DFT results

Compound  Space group  Method  Remark  Configurational energy (Fd-3m ordering taken as zero) [meV per atom]
ordered Sc0.5Ga0.5N  R-3m, rhombohedral  DFT-PBE  doubtful: it includes the strain energy of another functional's geometry  -5.761